First-principles data

r2SCAN meta-GGA predicts that a (11$\bar{2}$0)-oriented surface of CoCuP$_{2}$Sr$_{2}$ (P$\bar{6}$m2) (3.9 Å film) has a largest spin moment on one atom of 1.708 μB.
SG4 gives ordered Cd$_{0.2}$Hg$_{0.6}$Zn$_{0.2}$Se (Imm2) (remark: doubtful: it includes the strain energy of another functional's geometry) an energy of formation of -0.33 eV per atom.
DFT-LDA gives an atomically thin sheet of Bi$_{2}$GeS$_{4}$ (R$\bar{3}$m) (1 layer) an ionization potential of 6.44 eV.
r2SCAN meta-GGA predicts that ordered Hf$_{1.75}$Ti$_{0.25}$TaFe (C2/m) has a density of states within about 0.4 eV of the Fermi level of 0.941 states/eV per atom, a spin polarisation near the Fermi level of -3.90 %, a largest spin moment on one atom of 1.491 μB and an energy of mixing from Ti2TaFe and Hf2TaFe in the I4/mmm structure of 9.236 meV/atom.